- α-PbO2-type SnO2 in Pbcn: DFT-r2SCAN median optical excitation energy 9.631 eV
- TaNbW₄Mo₂ in P-4m2: DFT-PBEsol D(E) averaged from about 0.2 eV below to about 0.2 eV above E_F 0.408 states/eV per atom
- VTaNbN₃ in P3m1, under 3 GPa: SevenNet-l3i5 (machine-learned potential) average volume per atom 10.1 Å3/atom
- Co₃CuAl₂ in P3m1, under 6 GPa: DFT-PBEsol average volume per atom 11.3 Å3/atom